{"compound": "the first transition state in the aqueous oxidation of the Ge-Si bond of Ge(SiH3)(OH)2-SiH3 (a cluster model of SiGe) by H2O2", "system": "1 further explicit water, etchant at 1 mol/L, multistep oxidation; at this point: Si-O forms and 2 H transfers", "method": "ωB97M-V/SMD//B3LYP-D4", "Wiberg bond index of the Ge–Si bond to the leaving group": 0.89, "IAO partial charge of the central Ge [e]": 0.78, "IAO partial charge of the leaving silicon atom [e]": 0.56}
{"compound": "first TS of Ge-Si cleavage (SiGe cluster model Ge(SiH₃)(OH)₂-SiH₃, etching species F⁻, aqueous)", "system": "3 further explicit waters, etchant at 1 mol/L, associative path; at this point: Ge-F forms", "method": "ωB97M-V/SMD//B3LYP-D4", "Wiberg bond index of the Ge–Si bond to the leaving group": 0.94, "IAO partial charge of the central Ge [e]": 0.87, "IAO partial charge of the leaving silicon atom [e]": 0.40, "WBI(Ge–F, forming)": 0.07}
{"compound": "the first intermediate in the aqueous oxidation of the Ge-Si bond of Ge(SiH3)2(OH)-SiH3 (a cluster model of SiGe) by H2O2", "system": "3 further explicit waters, etchant at 1 mol/L, multistep oxidation; at this point: with the bond whole", "method": "ωB97M-V/SMD//B3LYP-D4", "Wiberg bond index of the Ge–Si bond to the leaving group": 0.35, "IAO partial charge of the central Ge [e]": 0.03, "IAO partial charge of the leaving silicon atom [e]": 0.86}
{"compound": "first transition state in the aqueous oxidation of the Ge-Si bond of Ge(SiH3)2(OH)-SiH3 (a cluster model of SiGe) by peracetic acid", "system": "3 further explicit waters, etchant at 1 mol/L, multistep oxidation; at this point: Si-O forms", "method": "ωB97M-V/SMD//B3LYP-D4", "remark": "the vibrations don't confirm a saddle", "Wiberg bond index of the Ge–Si bond to the leaving group": 0.96, "IAO partial charge of the central Ge [e]": 0.27, "IAO partial charge of the leaving silicon atom [e]": 0.48}
{"compound": "transition state of the first step in aqueous-phase Ge-Si cleavage of the SiGe model compound Ge(SiH₃)(OH)₂-SiH₃ by H2O", "system": "3 further explicit waters, in pure water, associative path; at this point: Ge-O forms and 2 H transfers", "method": "ωB97M-V/SMD//B3LYP-D4", "Wiberg bond index of the Ge–Si bond to the leaving group": 0.94, "IAO partial charge of the central Ge [e]": 0.85, "IAO partial charge of the leaving silicon atom [e]": 0.42, "WBI(Ge–O, forming)": 0.24}
{"compound": "second transition state in the aqueous oxidation of the Ge-Si bond of GeH(GeH3)2-SiH3 (a cluster model of SiGe) by HO2⁻", "system": "3 further explicit waters, etchant at 1 mol/L, multistep oxidation; at this point: Ge-Si breaks", "method": "ωB97M-V/SMD//B3LYP-D4", "remark": "the vibrations don't confirm a saddle", "Wiberg bond index of the Ge–Si bond to the leaving group": 0.20, "IAO partial charge of the central Ge [e]": -0.33, "IAO partial charge of the leaving silicon atom [e]": 0.91}
{"compound": "second saddle point on the path by which F⁻ cleaves the Ge–Si bond of the SiGe model compound Ge(SiH₃)(OH)₂-SiH₃ in water", "system": "2 further explicit waters, etchant at 1 mol/L, associative path; at this point: Ge-Si breaks", "method": "ωB97M-V/SMD//B3LYP-D4", "Wiberg bond index of the Ge–Si bond to the leaving group": 0.08, "IAO partial charge of the central Ge [e]": 1.33, "IAO partial charge of the leaving silicon atom [e]": -0.30}
{"compound": "transition state in the aqueous cleavage of the Ge-Si bond of Ge(GeH3)2(OH)-SiH3 (a cluster model of SiGe) by water", "system": "3 further explicit waters, in pure water, direct path with no adduct; at this point: Ge-O forms, Ge-Si breaks and H transfer", "method": "ωB97M-V/SMD//B3LYP-D4", "Wiberg bond index of the Ge–Si bond to the leaving group": 0.21, "IAO partial charge of the central Ge [e]": 0.81, "IAO partial charge of the leaving silicon atom [e]": -0.23, "WBI(Ge–O, forming)": 0.51}
{"compound": "first transition state in the aqueous oxidation of the Ge-Si bond of Ge(OSiH3)2(SiH3)-SiH3 (a cluster model of SiGe under its native oxide) by H2O2", "system": "3 further explicit waters, etchant at 1 mol/L, multistep oxidation; at this point: Si-O forms, Ge-Si breaks and H transfer", "method": "ωB97M-V/SMD//B3LYP-D4", "Wiberg bond index of the Ge–Si bond to the leaving group": 0.61, "IAO partial charge of the central Ge [e]": 0.67, "IAO partial charge of the leaving silicon atom [e]": 0.71}
{"compound": "third transition state in the aqueous oxidation of the Ge-Si bond of Ge(SiH3)(OH)2-SiH3 (a cluster model of SiGe) by HO2⁻", "system": "2 further explicit waters, etchant at 1 mol/L, multistep oxidation; at this point: Ge-Si breaks", "method": "ωB97M-V/SMD//B3LYP-D4", "Wiberg bond index of the Ge–Si bond to the leaving group": 0.32, "IAO partial charge of the central Ge [e]": 0.54, "IAO partial charge of the leaving silicon atom [e]": 0.87}
{"compound": "first intermediate in the aqueous oxidation of the Ge-Si bond of Ge(SiH3)(OH)2-SiH3 (a cluster model of SiGe) by HO2⁻", "system": "1 further explicit water, etchant at 1 mol/L, multistep oxidation; at this point: with the bond whole", "method": "ωB97M-V/SMD//B3LYP-D4", "Wiberg bond index of the Ge–Si bond to the leaving group": 0.55, "IAO partial charge of the central Ge [e]": 0.60, "IAO partial charge of the leaving silicon atom [e]": 0.78}
{"compound": "first transition state in the aqueous oxidation of the Ge-Si bond of GeH3-SiH3 (a cluster model of SiGe) by H2O2", "system": "3 further explicit waters, etchant at 1 mol/L, multistep oxidation; at this point: Si-O forms and 2 H transfers", "method": "ωB97M-V/SMD//B3LYP-D4", "Wiberg bond index of the Ge–Si bond to the leaving group": 0.94, "IAO partial charge of the central Ge [e]": 0.17, "IAO partial charge of the leaving silicon atom [e]": 0.53}